First-principles data

## molybdenum aluminum carbide Mo<sub>2</sub>AlC [R3m, #160]
OFR2 results
DOS within ~0.2 eV of E<sub>F</sub>: 0.546 states/eV per atom
Fermi-surface average of v<sub>F</sub>: 4.286 10⁵ m/s